- bare W(110), surface W atom (bonded to 10 W, and to C and Co of the adsorbate; level with the adsorbate-free surface's top heavy atom) beside the adsorbed product of the step CCTBA → CO* + C11H10Co2O5* (CCTBA dissociates at its Co-C bond), coverage 0.88 per nm²: r²SCAN+rVV10 (remark: the product may have lower forms) shortest W-W bond distance 2.62 Å, longest W–W bond 3.27 Å, surface–adsorbate W–C bond length 2.05 Å, surface–adsorbate W–Co bond length 2.68 Å